cesium strontium tin selenide Cs₂SrSn₂Se₄ [C2/m], (010)-oriented surface, thickness t = 6.3 Å / DFT (r2SCAN) (remark: doubtful: the cells may differ in a second way, such as a distortion that only some of them made, so their differences needn't come from the stated change) / E_vac − E_VBM: 4.4 eV
intermetallic Sc₈FeCu₂ [C2/m], (110)-oriented surface, thickness t = 13.4 Å / hybrid DFT (HSE06) (remark: doubtful: it includes the strain energy of another functional's geometry) / E_surf: 1.6 J/m²
CuSc₄C₂Sb [P-6m2], Pb-for-Sb substitution (PbSb), 1/4 substitution / r2SCAN+rVV10 (remark: doubtful: the cells may differ in a second way, such as a distortion that only some of them made, so their differences needn't come from the stated change) / substitution energy E_sub: 0.4 eV
hafnium gold zinc carbide Hf₄AuZnC₂ [P-6m2], neutral Zn-site vacancy (VZn), 32-atom host supercell, chemical potentials taken from the elemental phases / DFT (r2SCAN) / energy of formation: 1.9 eV
HfTiCN [P4mm], vanadium-for-Ti substitution (next to 5 C and 1 N), 1/12 substitution / DFT-PBEsol / density of states within about 0.4 eV of the Fermi energy: 0.303 states/eV per atom
ZrSHCl [R3m], free-standing 2D crystal, 2-layer-thick film / PET-OMat-S+D3(BJ) (machine-learned potential) / cleavage energy: 0.4 J/m²
Ge₂SnTe₄ [C2/m] / MS1 / density of states within about 0.2 eV of the Fermi energy: 0.400 states/eV per atom
NiBa₂Te₄O₁₀Cl₂ [P-1] / PBEsol+DMFT / largest screened d-shell local moment in the paramagnetic phase: 1.865 μB / largest instantaneous d-shell magnetic moment: 1.902 μB
TiNiSi-type PtTiGe, (001)-oriented surface, thickness t = 11.2 Å / DFT (r2SCAN) / density of states within about 0.2 eV of the Fermi energy: 0.585 states/eV per atom
GaRbSbH [P3m1], (11-20)-oriented surface, thickness t = 10.9 Å / HISS / calculated minimum direct band gap: 2.383 eV
InBa₂SbSe₅ [P2₁], Cl-for-Se substitution (ClSe) (next to 1 In and 2 Sb), 1/20 substitution / hybrid DFT (HSE06) (remark: doubtful: it includes the strain energy of another functional's geometry) / substitution energy E_sub: -0.2 eV
calcium tin telluride CaSn₂Te₃ [P-3m1], (10-10)-oriented surface, thickness t = 15.4 Å / hybrid DFT (HSE06) / E_vac − E_VBM: 5.0 eV
baddeleyite-type TiO₂ / DFT-PBEsol / shortest interatomic distance d_min: 1.874 Å
intermetallic YZr₃Al₈ [R3m], neutral B in an interstitial position (Bᵢ), 36-atom host supercell, chemical potentials taken from the elemental phases / MACE-MPA-0 (machine-learned potential) / energy of formation: 1.7 eV
lanthanum nickel germanide LaNi₄Ge₂ [I4/mcm] / MACE-MPA-0 (machine-learned potential) / lowest ω_opt(Γ) (< 0 if imaginary): 51.10 cm⁻¹
KInSe [Cmcm], (001) surface, 13.0 Å film / hybrid DFT (HSE06) (remark: doubtful: it includes the strain energy of another functional's geometry) / E_surf: 0.4 J/m²
MgSc4PtCu2 [R-3m] / DFT (r2SCAN) / ΔE_f: -0.5 eV atom⁻¹
hafnium nitride Hf₃N₂ [R-3c] / SevenNet-l3i5 (machine-learned potential) / cell volume per atom: 14 Å³ per atom
intermetallic Sc₃PdGa₅ [P-62m] / mTASK / density of states within about 0.4 eV of the Fermi energy: 0.223 states/eV per atom
Fe3Pt2Ni [C2/m] / r2SCAN+rVV10 (remark: doubtful: it includes the strain energy of another functional's geometry) / ΔE_f: -0.2 eV atom⁻¹
3R delafossite CuYO₂, Si-for-O substitution (SiO), 6.25% Si substitution / DFT (r2SCAN) / cell spin magnetic moment: 2 μB / largest local spin magnetic moment μ_spin: 0.340 μB
W₃Ta₂S₉Se [R3m], neutral W-site vacancy (VW) (site 1 of 3), 45 atoms/cell / BEEF-vdW / density of states within about 0.4 eV of the Fermi energy: 0.383 states/eV per atom
intermetallic Ta₂RuCo₅ [Cmmm], Zr-for-Ta substitution (ZrTa), 1/8 substitution / DFT (r2SCAN) / a-axis length: 7.328 Å / b-axis length: 7.332 Å / length of lattice vector c: 3.660 Å / average distance from the dopant site to its 12 nearest neighbors: 2.632 Å / relative change in volume per atom: 0.790 %
cesium iron selenide CsFe₂Se₃ [Cmcm], (110)-oriented surface, thickness t = 14.8 Å / HISS (remark: doubtful: this k-mesh is coarse for a metal) / vacuum work function: 4.1 eV
Fe₂P₂O₇ [P2₁/c], (010)-oriented surface, thickness t = 4.9 Å / hybrid DFT (HSE06) / calculated energy gap: 3.9 eV
ZnMn2SnO6 [R3] / HISS / calculated electronic gap between occupied and empty levels: 1.662 eV / largest local spin magnetic moment μ_spin: 4.279 μB
intermetallic RhPd₂In₄ [I4/mmm] / vdW-DF-C09 / density of states within about 0.4 eV of the Fermi energy: 0.492 states/eV per atom
hafnium palladium telluride HfPd₂Te₆ [P-3m1], Se-for-Te substitution (SeTe) (site 2 of 3), 1/24 substitution / HSE06+D3(BJ) / density of states within about 0.4 eV of the Fermi energy: 0.358 states/eV per atom
Al₂GaPAs₂ [Immm], (001)-oriented surface, thickness t = 17.0 Å / DFT (r2SCAN) / E_surf: 0.7 J/m²
palladium selenide Pd₅Se₂ [P-1], P-for-Se substitution (PSe), 1/8 substitution / PET-MAD-S 1.6 (machine-learned potential) / substitution energy E_sub: -0.9 eV
intermetallic La₂Pt₃InGa₄ [C222], Pb-for-Ga substitution (PbGa) (site 1 of 3), 1/12 substitution / r2SCAN+rVV10 / substitution energy E_sub: 1.2 eV
Sn4PtS10 [C2/m], sheet, 2 layers / DFT (LDA) / hole eff. mass (directional harmonic avg.): 0.565 m0